Calculated properties

crystal	space group	case	method	remark	calculated band gap Eg [eV]	observed
Ti2S3Se	Cm	-	DFT-LDA	-	0.0	-
Al8 S3 Se3 Te2	#156	-	HSE06@PBE	-	1.2	-
BaSeS	Cc	(010) surface, 7.4 Å film	HSE06@PBE	-	2.0	-
θ-Al2O3	C2/m	(001) surface, 16.4 Å film	DFT (PBE)	-	2.8	bulk Al2O3 (θ, C2/m): band gap 7.4 eV
(0001)-oriented rh-diindium trioxide surface	-	4.9 Å thick film	PBE+rVV10L	-	1.1	bulk In2O3 (corundum type, R-3c): band gap 3.0 eV (approximate)
(11-20)-oriented Al2 Ga1 Sb3 surface	#156	6.5 Å thick film	r²SCAN+rVV10	doubtful: so small a gap may close between the k-points	0.1	-
Se2S	C2	-	DFT-LDA	-	0.8	-
Al1 B1 N1 P1	#156	-	GW (G0W0@PBE)	-	2.2	-